## MgZn4S4Te (space group R3m), As substituting for S (site 3 of 4), 1 in 16
HSE06 results
computed gap between the highest occupied and lowest unoccupied levels: 0.000 eV

## Zr5NiZn4 (space group P4/mmm), (101) surface, 9.6 Å film
SevenNet-0 (machine-learned potential) results
specific surface energy: 1.79 J m-2

## Pt5S4Se5Te (space group P3m1), neutral S-on-Se antisite (site 4 of 5), 45-atom cell
HSE06+D3(BJ) results
computed widest DOS gap near the Fermi level EF: 0.239 eV
computed gap between the highest occupied and lowest unoccupied levels: 0.239 eV

## Fe4YAs2 (space group No. 136)
MACE-MPA-0 (machine-learned potential) results
incompressibility: 111 GPa